First-principles data

- NaAlSi2C3 [P4_2/mmc, No. 131]: DFT-r2SCAN average volume per atom 11.8 Å³ per atom
- BaTbCuTeS2 (001) [Pnma, No. 62]: DFT-r2SCAN γ_surf 0.54 J m-2
- Sc6As5Se (01-18) [R3m, No. 160]: DFT-r2SCAN adsorption energy of intact NH3 (r²SCAN) -1.24 eV
- TaIr7 [P-6m2]: DFT-r2SCAN bulk modulus K 362 GPa
- Y6Zr6N11 [C2/m, No. 12]: DFT-r2SCAN average volume per atom 13.9 Å³ per atom
- Rb2AgVTe2Se2 [Fdd2]: r2SCAN+rVV10 total magnetic moment per atom 0.00 Bohr magnetons per atom
- Ce2MnN3 (110) [Immm, No. 71]: DFT-PBEsol work function φ 3.07 eV
- MoPd [P4/nmm, No. 129], no spin: DFT-r2SCAN formation energy from the elements -0.03 eV/atom
- Ta8W [I4/mmm, No. 139]: r2SCAN+rVV10, at 300 K with vibrations r2SCAN volume at room temperature including vibrational effects 17.71 Å³ per atom
- Nb2Pt3S8 [Pbam]: DFT-HSE06 calculated minimum vertical gap between the valence and conduction bands 1.06 eV, calculated Eg (with SOC) 0.81 eV
- Sr3GdSn12O15N [P3, No. 143]: DFT-r2SCAN (remark: the magnetic order is undecided) total magnetic moment per atom 0.22 Bohr magnetons per atom
- CaLaTl2 [Fm-3m, No. 225]: DFT-r2SCAN total magnetic moment per atom 0.00 Bohr magnetons per atom